First-principles data

* an In vacancy with added 3 H near the interface of amorphous Al2O3 on amorphous In3GaZn2O8, 2.3 Å into the amorphous In3GaZn2O8 from interface 1: r²SCAN (remark: one site in one model; includes a wider rearrangement of the stack; not checked against measurements) binding energy (positive if bound) relative to 3 free H atoms (charge +2 before and after) 13.52 eV, binding energy (positive if bound) relative to 3 free H atoms (Fermi level at the VBM of amorphous In3GaZn2O8) 13.52 eV, binding energy (positive if bound) relative to 3 free H atoms (Fermi level at the CBM of amorphous In3GaZn2O8) 12.61 eV
* missing gallium atom with 3 added H near the interface of amorphous Al2O3 on amorphous InGaZnO4, 0.4 Å deep in a-InGaZnO4, measured from interface 1: r²SCAN (remark: one site in one model; includes a wider rearrangement of the stack; not checked against measurements) binding energy (positive if bound) relative to 3 free H atoms (charge +2 before and after) 12.76 eV, binding energy (positive if bound) relative to 3 free H atoms (charge +1 before and after) 12.04 eV, binding energy (positive if bound) relative to 3 free H atoms (charge 0 before and after) 13.65 eV, binding energy (positive if bound) relative to 3 free H atoms (Fermi level at the VBM of amorphous InGaZnO4) 13.82 eV, binding energy (positive if bound) relative to 3 free H atoms (Fermi level at mid-gap of amorphous InGaZnO4) 12.93 eV